First-principles data

At the r2SCAN+rVV10 level, monoclinic AuAgTe$_2$Se$_2$ (space group P2/c) shows an avg. Bader charge (Ag) of 0.23 e, an avg. Bader charge (Au) of -0.08 e, an avg. Bader charge (Te) of 0.23 e and an avg. Bader charge (Se) of -0.30 e.